Q: What does transition-state theory on r2SCAN+rVV10 give for the reaction C2H5S* → C2H4 + S* + H* at a full inhibitor layer of ethanethiol (bound by EtSH → C2H5S* + ½ H2; 5.0 per nm²) on pristine TiN(100) (slab cell with a surface area of 1.78 nm²) (remark: this method missed its lab check on layers' densities and losses; the loss may only thin the layer; with estimated vibrations)?
A: The log10(r_net / s⁻¹) per site at 150 °C, competing reactions neglected is -12.7, the log10(r_net / s⁻¹) per site at 250 °C, competing reactions neglected is -7.8, the log10(r_net / s⁻¹) per site at 350 °C, competing reactions neglected is -4.4 and the log10(r_net / s⁻¹) per site at 450 °C, competing reactions neglected is -1.9.

Task: estimate the rev-vdW-DF2//r2SCAN+rVV10 result for the reaction Hf(NMe2)4 → Hf(NMe2)3* + NMe2* (Hf(NMe2)4 = tetrakis(dimethylamido)hafnium) at a full inhibitor layer of (dimethylamino)trimethylsilane (bound by SiMe3(NMe2) + H* → SiC3H9* + C2H7N; 3.1 per nm²) on OH-covered m-HfO2(-111) (terminal hydroxyls: 2.3 nm⁻², bridging hydroxyls: 2.3 nm⁻²) (slab cell with a surface area of 1.31 nm²) (remark: not checked against measurements; from a constrained structure, not a true saddle).
Answer: transition-state level, with the zero of energy at the separated reactants 4.28 eV, surface reaction barrier starting from the adsorbed state 4.86 eV and ΔETS, inhibited minus uninhibited surface, each at its best site 5.95 eV

Task: estimate the r2SCAN+rVV10 result for the reaction CCTBA → Co2(CO)5(C6H10)* + CO* (CCTBA = dicobalt hexacarbonyl tert-butylacetylene) at a full inhibitor layer of aniline (bound by aniline → C6H6N* + ½ H2; 5.4 per nm²), less one molecule per cell, on Cu (111), bare (slab cell with a surface area of 1.48 nm²) (remark: not checked against measurements; a higher saddle may lie on the way; a surface atom is drawn up, over an unknown barrier; an unconfirmed saddle).
Answer: transition-state level, with the zero of energy at the separated reactants 2.23 eV and surface reaction barrier starting from the adsorbed state 3.02 eV

Task: estimate the transition-state theory on optB88-vdW//r2SCAN+rVV10 result for the reaction Mo(CO)6 → Mo(CO)5* + CO on (101)-oriented α-cristobalite SiO2 capped with 4.9 OCH3 per nm² of surface (1.63 nm² supercell, gas pressure 10 Pa) (remark: r2SCAN+rVV10 missed its lab check on sticking probabilities; a lower, reacted state exists).
Answer: activation energy for reaction out of the adsorbed state from the Arrhenius equation at 250 °C 1.32 eV, log10 of the forward rate constant from the adsorbed state (s⁻¹) at 250 °C 0.0, decadic logarithm of the reverse reaction rate constant, k in s⁻¹, at 250 °C 9.7 and log10 of the reactive sticking probability at 250 °C -11.8